DFT results

Crystal; System; Functional; Remark; net charge on Si from ground-state IAO population analysis [e]
SiO₂/Si(001) (model 4); "Si atom (bonded to 4 O at 1.60 to 1.65 Å; 1.7 Å from the defect's centre; 8.0 Å into the amorphous SiO2 from the interface) at an O dangling bond (backed by one Si) (charge 0; spin moment 1 μB; 7.4 Å into the amorphous SiO2 from the interface) in a stack"; HSE; one small model of the interface; 1.83